First-principles data

- Ru4FeGa5 [P4/mmm]: PET-OMat-S (machine-learned potential) bulk elastic modulus 163 GPa
- Ni3Ga [I4/mmm]: r2SCAN bulk elastic modulus 205 GPa
- SrYF5 [P4/mmm]: SevenNet-0+D3(BJ) (machine-learned potential) bulk elastic modulus 90 GPa
- CdGaSbS [R3m, #160]: SevenNet-l3i5+D3(BJ) (machine-learned potential) bulk elastic modulus 46 GPa
- Na2MgI4 [Cmmm, #65]: PET-OMAD-S+D3(BJ) (machine-learned potential) bulk elastic modulus 15 GPa
- YZnPb [P63/mmc, #194]: PBEsol bulk elastic modulus 66 GPa
- YRu [R-3m, #166]: HSE06 bulk elastic modulus 104 GPa
- Mg4Ta2Pd3Pt3 [P4/mmm]: r2SCAN bulk elastic modulus 144 GPa
- Ta2RuAl3 [P63/mmc, #194]: MACE-MPA-0 (machine-learned potential) bulk elastic modulus 182 GPa
- ZrV5Cr2 [I4/mmm, #139]: SevenNet-l3i5 (machine-learned potential) bulk elastic modulus 167 GPa
- CuPd4Se [C2/m, #12]: MACE-MPA-0 (machine-learned potential) bulk elastic modulus 125 GPa
- RuPd3Ir2Si3 [Amm2, #38], lattice fixed to that of RuPd3Ni2Si3: r2SCAN bulk elastic modulus 329 GPa